| compound | symmetry | theory | remark | highest zone-center phonon frequency [cm⁻¹] |
|---|---|---|---|---|
| NbCoSi | F-43m | SevenNet-l3i5 (machine-learned potential) | without LO-TO splitting | 290 |
| La4InGa3O12 | P-1 | PET-OMat-S (machine-learned potential) | without LO-TO splitting | 627 |
| In5Al3P4Sb4 | R3m | PET-OMAD-S (machine-learned potential) | without LO-TO splitting | 426 |
| Nb2TaVGe2 | Immm | MACE-MPA-0 (machine-learned potential) | without LO-TO splitting | 273 |